Simulation summary

## SrIn4Sn4 (space group P42/nmc)
r2SCAN meta-GGA results
unscreened Drude plasma frequency ħω_p: 2.47 eV
minimum unscreened ħω_p over polarizations: 2.13 eV
first (lowest) plasmon energy: 11.82 eV
plasmonic quality factor −ε_1/ε_2 at 633 nm: 0.75
α_s (opaque sample): 25 %
fraction of daylight transmitted by a 10-nm-thick film: 12 %

## Ca3YRh8 (space group R3m)
r2SCAN meta-GGA results
imaginary part of the dielectric constant due to interband transitions at 0.5 eV: 54
imaginary part of the dielectric constant due to interband transitions at 0.75 eV: 45
imaginary part of the dielectric constant due to interband transitions at 1 eV: 49
imaginary part of the dielectric constant due to interband transitions at 1.25 eV: 60
imaginary part of the dielectric constant due to interband transitions at 1.5 eV: 52
imaginary part of the dielectric constant due to interband transitions at 2 eV: 19

## Mg2Pd5GaSi2 (space group P4/mbm)
r2SCAN meta-GGA results
average volume per atom: 15.6 Å3/atom

## potassium amidozincate (space group P21/c)
r2SCAN meta-GGA results
E above hull: 0.0 meV per atom
atomization energy per atom: 3.14 eV/atom
density ρ: 2.13 g/cm3
experiment: K2Zn(NH2)4 (P-1): density = 1.98 g/cm³ (single crystal, measured density)